DFT results

1. AgAuO3 (Cc): DFT-PBEsol cell volume per atom 12.8 Å³ per atom
2. Pb3CdSSe3 (No. 8), (010) surface plane, 8.4 Å film: HISS calculated smallest direct gap 2.422 eV
3. Zn3S2Se (No. 36), In dopant on a Zn site (site 3 of 3), 16.7% In: DFT-PBEsol a 3.900 angstrom, lattice parameter b 20.54 angstrom, c-axis lattice parameter 6.500 angstrom, mean distance between the dopant and its 4 nearest neighbours 2.643 angstrom, relative change in volume per atom 7.278 %
4. NbO (No. 221), Cu dopant on a Nb site, 1 in 12: AM05+U D(E) averaged from about 0.4 eV below to about 0.4 eV above EF 0.418 states/eV per atom